Calculated properties

## Ta2C (ditantalum carbide) [R-3m]
r2SCAN meta-GGA results
D_calc: 14.90 g/cc
energy relative to competing phases: 119 meV per atom
cohesive energy per atom: 8.42 eV per atom
density of states at the Fermi energy: 0.46 per eV per atom
measured: Ta2C (hexagonal): cohesive energy = 8.58 eV per atom (atomization energy from thermochemical data at 298 K); Ta2C (phase not stated): density = 15.1 g/cm³ (298 K, specific gravity relative to water)

## K2Zr(PO4)2 [P-3]
HSE06 hybrid DFT results
calculated direct gap E_g^dir: 6.68 eV